Simulation summary

r²SCAN predicts that GdScBi (space group I4/mmm, tetragonal) (element: H) has a calculated band gap once filled with H of 0.00 eV.
r²SCAN predicts that CaNi4In (space group F-43m, cubic) (element: H) has a calculated band gap once filled with H of 0.00 eV.
r²SCAN predicts that YCuGa (space group Imm2, orthorhombic) (element: H) has a calculated band gap once filled with H of 0.00 eV.
r²SCAN gives Er2RhPd (space group P4/mmm, tetragonal) (element: H) (remark: 4f levels left out) a calculated band gap once filled with H of 0.00 eV.